Calculated properties

Formula & System & Theory & Remark & log10(k_rev/s⁻¹) at 300 °C, per site at unit coverages \\
\hline
reaction Ni(iPr-dad)* → Ni(CH3CH(CH3)NCHCHNC(CH3)CH3)* + H* on Ni/Si-terminated NiSi(010) (axes b < a < c) & iPr-dad: 1,4-diisopropyl-1,4-diazabutadiene & harmonic transition-state theory on r2SCAN+rVV10//rev-vdW-DF2 & the same calculation in rev-vdW-DF2 missed its lab check on barriers & 4.4 \\